First-principles data

amorphous La40O60, N in an interstitial position, mean over sites
functional: DFT-HSE06
remark: this method failed its lab check; a learned potential made the glass
Anderson effective correlation energy U for the 0 charge state: 0.25 eV
Anderson effective correlation energy U for the -1 charge state: 0.79 eV
Anderson effective correlation energy U for the -2 charge state: -0.73 eV

amorphous Al40O60, Ni in an interstitial position, mean over sites
functional: DFT-HSE06
remark: this method failed its lab check; a learned potential made the glass
Anderson effective correlation energy U for the +2 charge state: 2.65 eV
Anderson effective correlation energy U for the +1 charge state: 1.72 eV

amorphous HfO2, interstitial Ag, mean over sites
functional: DFT-HSE06
remark: this method failed its lab check; a learned potential made the glass
Anderson effective correlation energy U for the +1 charge state: 3.68 eV
Anderson effective correlation energy U for the 0 charge state: -0.45 eV